Simulation summary

Crystal; Symmetry; System; Theory; Remark; Formation energy per atom [eV atom⁻¹]; lab value
PdPtBiSn; P3m1, No. 156; 1 + 1 superlattice; PBEsol; -; -0.42; -
Zr3O; P6_322, No. 182; -; SevenNet-l3i5 (machine-learned potential); -; -1.37; -
Cd3HgSeSTe2; P3m1, No. 156; 2 + 2 superlattice; PBEsol; -; -0.38; -
CoNiAs2; P-3m1, No. 164; -; PBEsol; doubtful: it includes the strain energy of another functional's geometry; -0.32; -
PdPtGeSi; Pm, No. 6; 1 + 1 superlattice; PBE; doubtful: it includes the strain energy of another functional's geometry; -0.53; -
PdRuFe4; Cmmm, No. 65; 1 + 1 superlattice; PBE; -; 0.11; -
SnPbSTe; Pm, No. 6; 1 + 1 superlattice; r2SCAN; doubtful: it includes the strain energy of another functional's geometry; -0.41; -
cubic Laves phase MgZn2; -; -; PET-MAD-S 1.6 (machine-learned potential); -; -0.17; MgZn2 (ε): formation enthalpy = -32.7 kJ/mol